Calculations on CuHg2AlTe4 (space group Pmn21, orthorhombic) with r2SCAN+rVV10 yield a mean on-site interatomic force constant (IFC) for Cu of 63 N/m, a mean on-site interatomic force constant (IFC) for Hg of 65 N/m, a mean on-site interatomic force constant (IFC) for Al of 129 N/m and a mean on-site interatomic force constant (IFC) for Te of 117 N/m.

With DFT-r2SCAN, we obtain for MgScGaO4 (space group Imma, orthorhombic) (at 300 K) a frequency below which phonons contribute 50% of κL of 83 cm-1 and a frequency below which phonons contribute 90% of κL of 223 cm-1.

Calculations on Mg2FeF6 (space group P42/mnm, tetragonal) (at 300 K) with r2SCAN+U yield a frequency below which phonons contribute 50% of κL of 100 cm-1 and a frequency below which phonons contribute 90% of κL of 247 cm-1.

Calculations on Cs2Ag2TiS4 (space group P42/mcm, tetragonal) with r2SCAN+rVV10 yield a phonon free energy at 50 K of 29 meV per atom, a phonon free energy at 100 K of 23 meV per atom, a phonon free energy at 200 K of -2 meV per atom, a phonon free energy at 298 K of -37 meV per atom, a phonon free energy at 600 K of -188 meV per atom and a phonon free energy at 1000 K of -446 meV per atom.

With r2SCAN + spin-orbit coupling, we obtain for valence-band holes in Rb2Cr2O7 (space group C2/c, monoclinic) (remark: The holes are so heavy that they may hop rather than move in bands, which the calculation assumes) a 600 K Seebeck coefficient when doped to 1e+18 carriers per cubic centimeter of 849 μV K⁻¹, a 600 K Seebeck coefficient when doped to 1e+19 carriers per cubic centimeter of 651 μV K⁻¹, a 600 K Seebeck coefficient when doped to 1e+20 carriers per cubic centimeter of 452 μV K⁻¹ and a 600 K Seebeck coefficient when doped to 1e+21 carriers per cubic centimeter of 253 μV K⁻¹.

Calculations on La3SbO3 (space group C2/m) (at 300 K) with DFT-r2SCAN yield a third- to second-order force ratio F3/F2 in percent at classical thermal displacements of 16, a percentage contribution of four-phonon processes to the scattering of heat-carrying phonons of 7 and a coherence contribution to lattice thermal conductivity in percent of 9.

With DFT-r2SCAN, we obtain for LiTcO4·3H2O (space group P63mc, hexagonal) a NLO coefficient d_powder of 1.11 pm/V, a maximum SHG coefficient d for parallel pump and harmonic polarizations of 1.32 pm/V and a Miller δ of 0.204 pm/V.

With DFT-r2SCAN, we obtain for Ba3InCl3F6 (space group P63/m, hexagonal) a frequency of the strongest Raman-active phonon of 460 cm-1, a percent area of the most intense Raman band of 29, a differential Raman cross section per unit volume of the strongest line of 36 ×10⁻⁹ per cm per sr, a total Raman efficiency S_tot of 120 ×10⁻⁹ per cm per sr and an orientationally averaged clamped-ion permittivity of 2.71.

Calculations on TeO2 (space group Ima2) with DFT-r2SCAN yield an energy-harvesting figure of merit FOM_max of 10.0 GPa.

Calculations on n-type carriers in BaSr2Hf2O7 (space group I4/mmm, tetragonal) with HSE06 + spin-orbit coupling yield a (S²σ/τ)_max at T = 300 K of 5.5 ×10¹⁰ W/(m K² s), a (S²σ/τ)_max at T = 600 K of 12 ×10¹⁰ W/(m K² s) and a (S²σ/τ)_max at T = 900 K of 23 ×10¹⁰ W/(m K² s).

With DFT-r2SCAN, we obtain for SrTb2O4 (space group Pnma) a phonon free energy at 50 K of 51 meV per atom, a phonon free energy at 100 K of 48 meV per atom, a phonon free energy at 200 K of 36 meV per atom, a phonon free energy at 298 K of 15 meV per atom, a phonon free energy at 600 K of -89 meV per atom and a phonon free energy at 1000 K of -285 meV per atom.

With DFT-r2SCAN, we obtain for chalcopyrite BeSnN2 a cV(298 K) of 0.417 kJ/(kg K).

With HSE06 + spin-orbit coupling, we obtain for valence-band holes in Ge3Si13 (space group P1, triclinic) a 300 K Seebeck coefficient when doped to 1e+18 carriers per cubic centimeter of 478 μV K⁻¹, a 300 K Seebeck coefficient when doped to 1e+19 carriers per cubic centimeter of 289 μV K⁻¹, a 300 K Seebeck coefficient when doped to 1e+20 carriers per cubic centimeter of 134 μV K⁻¹ and a 300 K Seebeck coefficient when doped to 1e+21 carriers per cubic centimeter of 29 μV K⁻¹.

Calculations on AgCuGaF6 (space group C2/c, monoclinic) with DFT-r2SCAN yield a root mean square displacement (RMSD) of Ag along the crystallographic a axis at 298 K of 0.144 angstrom, an rms displacement u_rms of Ag along [010] at T = 298 K of 0.136 angstrom, an rms displacement of Ag along c at 298 K of 0.116 angstrom, a root mean square displacement (RMSD) of Cu along the crystallographic a axis at 298 K of 0.110 angstrom, an rms displacement u_rms of Cu along [010] at T = 298 K of 0.102 angstrom and an rms displacement of Cu along c at 298 K of 0.146 angstrom.

Calculations on Pb2(C2O4)Cl2 (space group C2/m) with DFT-r2SCAN yield a 1D u_rms(Pb) at 298 K of 0.128 angstrom, a 1D u_rms(C) at 298 K of 0.105 angstrom, a 1D u_rms(O) at 298 K of 0.122 angstrom and a 1D u_rms(Cl) at 298 K of 0.135 angstrom.

Calculations on BaSr3Si2 (space group Pmc21, orthorhombic) with DFT-r2SCAN yield a phonon cut-off frequency ν_max of 245 cm-1, a frequency of the uppermost LO branch as q → 0 of 245 cm-1, an average phonon frequency of 120 cm-1, a Debye temperature ΘD based on the mean phonon frequency ⟨ω⟩ of 231 K, a largest phonon band gap of 23 cm-1 and an E_ZPE of 22.3 meV per atom.